First-principles data

Hf4TaSe10 (P-1) | rVV10 | N(E) within ~0.4 eV of EF: 0.291 states/eV per atom
CaLa5S8 (I-4), neutral S-site vacancy (V_S) (site 1 of 2), 28-atom cell | HSE06 | N(E) within ~0.4 eV of EF: 0.388 states/eV per atom
TaNbNi2Al4 (Cm) | rev-vdW-DF2 (remark: doubtful: it includes the strain energy of another functional's geometry) | E_form: -0.25 eV per atom
WPt2, film, in (010) orientation,, about 8 Å thick | PBEsol | N(E) within ~0.2 eV of EF: 0.920 states/eV per atom
Mg2Ga (P6_3/mmc), (10-11) slab, 10.6 Å film | r2SCAN | N(E) within ~0.2 eV of EF: 0.374 states/eV per atom
BaGaAl (P-6m2), (11-20) slab, 4.4 Å film | SCAN+rVV10 | VBM depth below vacuum: 2.88 eV
BaSe2O5 (C2/c), sheet, 1 layer | TASK | E_vac − E_CBM: 2.26 eV
Ti5Rh3 (P4/mmm), Ta incorporated on the Ti sublattice (Ta_Ti) (site 1 of 3), 1 in 20 | r2SCAN+SOC | N(E) within ~0.4 eV of EF: 0.796 states/eV per atom